DFT results

Compound  Symmetry  System  Functional  Remark  Result
HfZrO4  Pc  interstitial N atom, polar orthorhombic phase, Hf and Zr in alternate (001) planes, charge +3, atom: Hf with 7 O at 1.98 to 2.29 Å and 1 N at 2.38 Å, 2.4 Å from the defect  r2SCAN ΔSCF  such values missed their lab check, which had only other elements; the frozen core may make Hf's shifts 10 to 20% too large  Hf 4f core-level shift (CLS) referenced to the ideal bulk crystal 0.69 eV; initial-state Hf 4f binding-energy shift with respect to the pristine crystal 0.65 eV; core-hole screening component of the hafnium 4f XPS chemical shift vs. the defect-free crystal 0.04 eV
orthorhombic Hf0.5Zr0.5O2(100) on amorphous SiO2  -  Hf atom (bonded to 6 O at 1.95 to 2.39 Å and 1 H at 1.97 Å; bonded to the added H; 1.4 Å into the orthorhombic Hf0.5Zr0.5O2 from the interface) at interstitial H (charge -1; 1.1 Å into the orthorhombic Hf0.5Zr0.5O2 from the interface) in a stack  PBEsol ΔSCF on HSE06 geometries  atoms' shifts narrowly missed their lab check; one small model of the interface; the alloy is an ordered stand-in; the frozen core made Hf's shifts 21% too large in test molecules  core-level Hf 4f binding-energy shift (relative to the mean line inside the orthorhombic Hf0.5Zr0.5O2 without the defect) -0.43 eV; initial-state part of the Hf 4f shift (relative to the mean line inside the orthorhombic Hf0.5Zr0.5O2 without the defect) -0.44 eV; final-state contribution to the Hf 4f core-level shift relative to the average line inside defect-free orthorhombic Hf0.5Zr0.5O2 0.01 eV
monoclinic HfO2  P21/c  complex formed by the O self-interstitial and Hf-site Si, charge -2, on the O site with 3 Hf at 2.04 to 2.14 Å, atom: Hf with 8 O at 2.04 to 2.34 Å, 1.9 Å from the defect  r2SCAN ΔSCF  such values missed their lab check, which had only other elements; the frozen core may make Hf's shifts 10 to 20% too large  Hf 4f core-level shift (CLS) referenced to the ideal bulk crystal -0.52 eV; initial-state Hf 4f binding-energy shift with respect to the pristine crystal -0.45 eV; core-hole screening component of the hafnium 4f XPS chemical shift vs. the defect-free crystal -0.07 eV
amorphous HfO2/amorphous In2O3 heterostructure  -  Hf atom (bonded to 5 O at 1.95 to 2.18 Å; 3.2 Å into the amorphous HfO2 from the interface) in a stack  PBEsol ΔSCF on HSE06 geometries  atoms' shifts narrowly missed their lab check; one small model of the interface; the frozen core made Hf's shifts 21% too large in test molecules  Hf 4f XPS peak shift towards higher binding energy from the average position inside the amorphous HfO2 0.24 eV; initial-state ΔBE(Hf 4f) vs. mean line in the a-HfO2 interior 0.22 eV; final-state term of ΔEB(Hf 4f) relative to the mean line inside the a-HfO2 0.02 eV
pair of Pt(111) electrodes separated by amorphous HfO2  -  Hf atom (bonded to 7 O at 2.06 to 2.76 Å; 4.0 Å into the amorphous HfO2 from the electrode's outer plane) in a stack  PBEsol ΔSCF on r2SCAN geometries  atoms' shifts narrowly missed their lab check; one small model of the interface; the stack has a lower, rebuilt form; the shift's zero is unsure by a few tenths of an eV; the frozen core made Hf's shifts 21% too large in test molecules  Hf 4f core-level shift with respect to the mean binding energy in a-HfO2 3–5.5 Å from the metal 0.01 eV; Hf 4f ΔBE (initial state only, vs. the a-HfO2 average taken 3–5.5 Å from the metal) 0.06 eV; final-state (relaxation) component of the Hf 4f chemical shift referenced to the mean peak position in amorphous HfO2 at 3 to 5.5 Å from the metal -0.05 eV
amorphous HfO2/amorphous SiO2 heterostructure  -  Hf atom (bonded to 1 H at 1.96 Å and 6 O at 2.00 to 2.42 Å; bonded to the added H; 0.4 Å into the amorphous HfO2 from the interface) at interstitial H (charge -1; 0.9 Å into the amorphous SiO2 from the interface) in a stack  HSE06 ΔSCF  atoms' shifts narrowly missed their lab check; one small model of the interface; the frozen core made Hf's shifts 21% too large in test molecules; not converged with the cell's size  ΔEB(Hf 4f) relative to the same atom in the defect-free system -0.48 eV
TaN(001)/a-HfO2/TaN(001) MIM structure with 4.8 added oxygen atoms per nm²  -  Hf atom (bonded to 7 O at 2.02 to 2.49 Å; 2.4 Å from the defect's centre; 3.0 Å into the amorphous HfO2 from the electrode's outer plane) at an O vacancy (2.0 Å into the amorphous HfO2 from the electrode's outer plane) in a stack  r2SCAN ΔSCF  atoms' shifts narrowly missed their lab check; one small model of the interface; the stack has a lower, rebuilt form; includes a wider rearrangement of the stack; atoms move off their sites; a lower structure may be missing; without the defect, a final state screened by an electron from the metal, up to 1 eV under the poorly screened one; a final state screened by an electron from the metal, up to 1 eV under the poorly screened one; the frozen core made Hf's shifts 21% too large in test molecules  ΔEB(Hf 4f) relative to the same atom in the defect-free system 0.10 eV
TiN(001)/a-HfO2/TiN(001) MIM structure with 5.2 added oxygen atoms per nm²  -  Hf atom (bonded to 7 O at 2.07 to 2.36 Å; 2.9 Å from the defect's centre; 2.7 Å into the amorphous HfO2 from the electrode's outer plane) at O on N's site (in the electrode's outer plane) in a stack  r2SCAN ΔSCF  atoms' shifts narrowly missed their lab check; one small model of the interface; the stack has a lower, rebuilt form; the frozen core made Hf's shifts 21% too large in test molecules  ΔEB(Hf 4f) relative to the same atom in the defect-free system 0.02 eV